{"formula": "Hf2TiO6", "sg": "No. 15", "xc": "DFT (r2SCAN)", "static ε_r": 17.7}
{"formula": "LiGaTiSiO6", "sg": "No. 8", "xc": "DFT (PBEsol)", "static ε_r": 23.7}